DFT results

Formula & Symmetry & System & Functional & Volume [Å³/atom] \\
\hline
monoclinic Al$_2$Ga$_2$Se$_3$STe$_2$ & Pm & (2+2) SL & SevenNet-l3i5 (machine-learned potential) & 29.4 \\
tetragonal Ti$_2$MoCo & P4/mmm & - & MACE-MPA-0 (machine-learned potential) & 14.5 \\